DFT results

Crystal & Space group & Case & Method & Remark & Result \\
\hline
CsRbPdSe2 & Imm2 & (010) surface, 15.2 Å film & HSE12 & - & theoretical band gap 1.71 eV \\
In2GaP2Sb & I-4m2 & (100) surface, 8.4 Å film & DFT (LDA) & doubtful: it includes the strain energy of another functional's geometry & surface energy 0.63 J/m2 \\